DFT results

CaPd2AsP3 (Imm2, #44) | PBEsol | E_form: -0.53 eV per atom
AlB2-type YB2 (P6/mmm) | r2SCAN | E_form: -0.64 eV per atom